a free-standing (110) film of 10 cation layers cut from rock salt (Fm-3m) GaN, 2×2 cell, with 3 H2O taken up on each face per 50 Å² cell by r²SCAN+rVV10 (remark: not checked against measurements; the film's outer layers changed phase) → surface excess stress per side of the slab, parallel to the 5.96 Å cell axis (negative if compressive) -7.09 N/m, excess in-plane normal force per unit width per face perpendicular to the 5.96 Å cell edge (positive in tension) -2.93 N/m, absolute in-plane excess shear stress per surface parallel to the 5.96 Å cell edge 0.02 N/m